gaseous CuF(hfac), name: fluoro(hexafluoroacetylacetonato)copper / G0W0@ωB97X-D3(BJ)//ωB97X-D3(BJ) (remark: not checked against measurements) / binding energy of occupied level 37 (counted from the highest, with levels of like energy grouped): 22.8 eV / binding energy of occupied level 38 (counted from the highest, with levels of like energy grouped): 24.5 eV / binding energy of occupied level 39 (counted from the highest, with levels of like energy grouped): 25.4 eV / binding energy of occupied level 40 (counted from the highest, with levels of like energy grouped): 26.5 eV / binding energy of occupied level 41 (counted from the highest, with levels of like energy grouped): 33.8 eV / binding energy of occupied level 42 (counted from the highest, with levels of like energy grouped): 34.5 eV
gaseous Cu(Me-amd)2, name: bis(N,N'-dimethylacetamidinato)copper / G0W0@ωB97X-D3(BJ)//ωB97X-D3(BJ) (remark: not checked against measurements) / binding energy of occupied level 37 (counted from the highest, with levels of like energy grouped): 22.6 eV / binding energy of occupied level 38 (counted from the highest, with levels of like energy grouped): 23.5 eV / binding energy of occupied level 39 (counted from the highest, with levels of like energy grouped): 26.0 eV / binding energy of occupied level 40 (counted from the highest, with levels of like energy grouped): 28.6 eV
gaseous Co(CO)2(NO)(py), name: dicarbonyl(nitrosyl)(pyridine)cobalt / G0W0@ωB97X-D3(BJ)//ωB97X-D3(BJ) (remark: not checked against measurements; spin-contaminated) / binding energy of occupied level 37 (counted from the highest, with levels of like energy grouped): 33.6 eV / binding energy of occupied level 38 (counted from the highest, with levels of like energy grouped): 34.6 eV
gaseous NiF(dmap), name: (1-dimethylamino-2-propoxo)fluoronickel / G0W0@ωB97X-D3(BJ)//ωB97X-D3(BJ) (remark: not checked against measurements) / binding energy of occupied level 37 (counted from the highest, with levels of like energy grouped): 17.4 eV / binding energy of occupied level 38 (counted from the highest, with levels of like energy grouped): 19.3 eV / binding energy of occupied level 39 (counted from the highest, with levels of like energy grouped): 20.8 eV / binding energy of occupied level 40 (counted from the highest, with levels of like energy grouped): 23.1 eV / binding energy of occupied level 41 (counted from the highest, with levels of like energy grouped): 23.9 eV / binding energy of occupied level 42 (counted from the highest, with levels of like energy grouped): 24.5 eV